DFT results

wet-etch step in which aqueous F⁻ together with NH4⁺ breaks the Si-N bond of Si(CH3)3-NHSiH3 (cluster model for SiCN), explicit solvation by 3 extra waters, 1 molar etchant in preassociated form, associative channel by ωB97M-V/SMD//B3LYP-D4 (remark: this method missed its lab check) -> Gibbs free energy of the reactant complex relative to the separated reactants at 25 °C 26.2 kJ/mol, G_rel of the 1st TS (forming Si–F bond, 25 °C, zero at separated reactants) 70.3 kJ/mol, Gibbs energy of the addition intermediate at 25 °C measured from the isolated reactants 40.6 kJ/mol, ΔG of the product complex vs. separated reactants (25 °C) 1.9 kJ/mol
aq. H2O2 oxidation of Al(OH)2(H2O)-NH2 (Al-N bond, AlN cluster model), microsolvated by 3 additional H2O, c(etchant) = 1 mol/L, oxidation in multiple steps by r²SCAN-D4/SMD//B3LYP-D4 (remark: this method missed its lab check; includes the metal's uptake of water; the metal may hold too few waters) -> Gibbs free energy of the reactant complex relative to the separated reactants at 25 °C -4.8 kJ/mol, ΔG‡(TS1) relative to separated reactants (Al–O formation + 2 H transfers, 25 °C) 27.8 kJ/mol, free energy at 25 °C of the intermediate with the bond unbroken and a new non-aqua ligand on the metal centre, relative to the isolated reactants 10.2 kJ/mol, free energy of the second transition state (formation of the N-O bond, cleavage of the Al-N and O-O bonds and hydrogen transfer) with respect to the isolated reactants at 25 °C 96.4 kJ/mol, ΔG of the product complex vs. separated reactants (25 °C) -98.6 kJ/mol
Si-P bond breaking in the cluster Si(OH)3-PH2, modelling phosphorus-doped silicon, by HF2⁻ in aqueous solution, with 3 extra explicit water molecules and 1 M etchant, via an associative route by ωB97M-V/SMD//B3LYP-D4 (remark: this method missed its lab check) -> Gibbs free energy of the reactant complex relative to the separated reactants at 25 °C 8.2 kJ/mol, G_rel of the 1st TS (forming Si–F bond, 25 °C, zero at separated reactants) 45.6 kJ/mol, relative free energy ΔG of the adduct IM1 at 25 °C (separated reactants taken as zero) 33.4 kJ/mol, ΔG‡(TS2) with respect to the separated reactants for Si–P bond scission at 25 °C 42.4 kJ/mol, free energy of intermediate 2, with the bond cleaved and a new group on the centre, relative to the isolated reactants at 25 °C 25.3 kJ/mol, TS3 free energy referenced to the free reactants (H transfer, 25 °C) 31.1 kJ/mol
aqueous Sn(OH)2F-OSn(OH)3 + HF2⁻ reaction (Sn–O cleavage, SnO2 cluster model), extra explicit waters: 3, etchant: 1 M, path: new group binds to the metal first by ωB97M-V/C-PCM//B3LYP-D4 (remark: this method missed its lab check; includes the metal's uptake of water; the metal may hold too few waters; forms with a further bridge, which can be much lower, were left out) -> Gibbs free energy of the reactant complex relative to the separated reactants at 25 °C -121.8 kJ/mol, Gibbs energy of activation for TS1 measured from the separated reactants (Sn-F formation and H transfer, 25 °C) -102.2 kJ/mol, ΔG(INT1) at 25 °C relative to separated reactants (scissile bond intact, incoming non-water ligand coordinated to the metal) -151.9 kJ/mol, ΔG‡ of TS2 (Sn–F bond making with H transfer, 25 °C) measured from the separated reactants -112.6 kJ/mol, Gibbs energy of the 2nd intermediate with respect to the infinitely separated reactants at 25 °C (bond retained, new group other than water coordinated to the metal) -190.1 kJ/mol, Gibbs energy of the third transition state relative to the separated reactants (Sn-O forms and Sn-O breaks, 25 °C) -113.4 kJ/mol
aqueous peracetic acid–HF oxidation of the Si–H bond of SiH(GeH3)2–H as a molecular model of SiGe, 3 extra explicit H2O, preassociated etchant at 1 mol/L, concerted oxidation by PBE0-D3(BJ)/SMD//B3LYP-D4 (remark: this method missed its lab check) -> Gibbs free energy of the reactant complex relative to the separated reactants at 25 °C 22.5 kJ/mol, Gibbs energy barrier at 25 °C measured from the free reactants (Si-H and O-O bond scission, Si-O and H-O bond formation, transfer of 4 H) 118.3 kJ/mol, ΔG of the product complex vs. separated reactants (25 °C) -393.5 kJ/mol
aqueous-phase Sn–O bond cleavage of Sn(OH)3–OZn(OH)(H2O)2 by the HF2⁻ anion (IGZO/ITO-type cluster model of an oxide of In, Ga, Zn or Sn), extra explicit waters: 3, etchant: 1 M, path: new group binds to the metal first by ωB97M-V/SMD//B3LYP-D4 (remark: this method missed its lab check; includes the metal's uptake of water; the metal may hold too few waters; forms with a further bridge, which can be much lower, were left out) -> Gibbs free energy of the reactant complex relative to the separated reactants at 25 °C -101.1 kJ/mol, G_rel of the 1st TS (forming Sn–F bond, 25 °C, zero at separated reactants) -70.6 kJ/mol
aqueous cleavage of the Si-H bond of SiH(CH3)2-H (a cluster model of hydrogen-rich SiC or SiCO) by F⁻, with 3 extra explicit water molecules and 1 M etchant, via an associative route by LC-ωPBE-D3(BJ)/SMD//B3LYP-D4 (remark: this method missed its lab check) -> Gibbs free energy of the reactant complex relative to the separated reactants at 25 °C 32.6 kJ/mol, G_rel of the 1st TS (forming Si–F bond, 25 °C, zero at separated reactants) 93.8 kJ/mol, free energy of intermediate 2, with the bond cleaved and a new group on the centre, relative to the isolated reactants at 25 °C 105.6 kJ/mol, TS3 free energy referenced to the free reactants (H transfer, 25 °C) 111.8 kJ/mol, ΔG of the product complex vs. separated reactants (25 °C) 0.3 kJ/mol
cleavage of the Ge–Se bond by HF in water for the GeH2(OH)-SeGeH3 cluster model of GeSe, with 3 extra explicit water molecules and 1 M etchant, via an associative route by LC-ωPBE-D3(BJ)/SMD//B3LYP-D4 (remark: this method missed its lab check) -> Gibbs free energy of the reactant complex relative to the separated reactants at 25 °C 18.9 kJ/mol, ΔG‡(TS1) relative to separated reactants (Ge–F formation + 2 H transfers, 25 °C) 57.7 kJ/mol, Gibbs energy of the addition intermediate at 25 °C measured from the isolated reactants 56.1 kJ/mol, ΔG‡(TS2) with respect to the separated reactants for Ge–Se bond scission at 25 °C 66.4 kJ/mol, ΔG of the product complex vs. separated reactants (25 °C) 39.3 kJ/mol
cleavage of the Mo–O bond by H2SO4 in water for the MoO2(OH)-OMoO2OH cluster model of MoO3, microsolvated by 3 additional H2O, c(preassociated etchant) = 1 mol/L, entering ligand first adds to the metal center by PBE0-D3(BJ)/SMD//B3LYP-D4 (remark: this method missed its lab check; includes the metal's uptake of water; the metal may hold too few waters; forms with a further bridge, which can be much lower, were left out) -> Gibbs free energy of the reactant complex relative to the separated reactants at 25 °C 4.7 kJ/mol, ΔG(INT1) at 25 °C relative to separated reactants (scissile bond intact, incoming non-water ligand coordinated to the metal) 15.4 kJ/mol, free energy of the hydrogen-transfer transition state TS2 with respect to the isolated reactants at 25 °C 39.9 kJ/mol, Gibbs energy of the 2nd intermediate with respect to the infinitely separated reactants at 25 °C (bond retained, new group other than water coordinated to the metal) 26.2 kJ/mol, ΔG(TS3, Mo–O cleavage) vs. separated reactants at 25 °C 53.6 kJ/mol
aqueous acid attack by H3O⁺ on cluster-modeled GeO (Ge(OH)-OGeOH) with hydrolytic Ge-O bond rupture, with 3 extra explicit water molecules and 1 M etchant, via an associative route by ωB97M-V/C-PCM//B3LYP-D4 (remark: this method missed its lab check) -> Gibbs free energy of the reactant complex relative to the separated reactants at 25 °C 28.8 kJ/mol, G_rel of the 1st TS (forming Ge–O bond, 25 °C, zero at separated reactants) 33.5 kJ/mol, relative free energy ΔG of the adduct IM1 at 25 °C (separated reactants taken as zero) -2.3 kJ/mol, free energy of the hydrogen-transfer transition state TS2 with respect to the isolated reactants at 25 °C 7.3 kJ/mol, G(INT2, adduct) − G(separated reactants) at 25 °C -5.8 kJ/mol, free energy of adduct intermediate IM3 with respect to the isolated reactants at 25 °C 12.2 kJ/mol
Al–O bond rupture upon OH⁻ attack on the Al-silicate model compound Al(OH)2(H2O)-OSi(OH)3 in aqueous media, hydrolytic pathway, 1 M etchant, 3 added explicit waters by LC-ωPBE-D3(BJ)/SMD//B3LYP-D4 (remark: this method missed its lab check; includes the metal's uptake of water; the metal may hold too few waters; forms with a further bridge, which can be much lower, were left out) -> Gibbs free energy of the reactant complex relative to the separated reactants at 25 °C -67.1 kJ/mol, ΔGTS relative to the free reactants for Al–O bond scission at 25 °C -13.1 kJ/mol, ΔG of the product complex vs. separated reactants (25 °C) -50.7 kJ/mol
cleavage of the Si–O bond in Si(OH)2F-OH by OH⁻ in aqueous solution, with 3 extra explicit water molecules and 1 M etchant, via an associative route by r²SCAN-D4/SMD//B3LYP-D4 (remark: this method missed its lab check) -> Gibbs free energy of the reactant complex relative to the separated reactants at 25 °C -29.6 kJ/mol, G_rel of the 1st TS (forming Si–O bond, 25 °C, zero at separated reactants) 15.8 kJ/mol, Gibbs energy of the addition intermediate at 25 °C measured from the isolated reactants -18.2 kJ/mol, G_rel of the second TS (Si–O bond rupture with 2 H transfers, 25 °C, isolated reactants = 0) 16.9 kJ/mol, ΔG of the product complex vs. separated reactants (25 °C) -30.0 kJ/mol